CoNiSn2 [Pmm2] | DFT-PBE | net moment 0.11 μB per atom
Ti2FeMnO6 [R3] | vdW-DF2 (remark: not the ground state) | net moment 0.90 μB per atom
NiFeGeO4 [Pnma] | PBE+U | net moment 0.00 μB per atom
Pt3Fe5 [Cmmm] | DFT-PBEsol | net moment 1.93 μB per atom
MnFeNaO4 [Imma] | PBE+U | net moment 0.29 μB per atom
Ni4LaAs2 [P4_2/mnm] | DFT-PBE | net moment 0.00 μB per atom
Mn2VSbTe5, sheet | MS2 | net moment 1.30 μB per atom
CuNi [P-6m2], on the lattice of PdNi | DFT-r2SCAN (remark: doubtful) | net moment 0.24 μB per atom
Al8Fe4Th [I4/mmm] | DFT-r2SCAN | net moment 0.51 μB per atom
FeCsS2 [Immm], biaxially strained by +3% in the (001) plane, cell otherwise fixed | DFT-PBEsol | net moment 0.00 μB per atom
Zn2CrTe3 [Imm2], at 1.5 gigapascals | DFT-PBE | net moment 0.67 μB per atom
SnMn2O5 [Cmcm] | PBE+U | net moment 0.00 μB per atom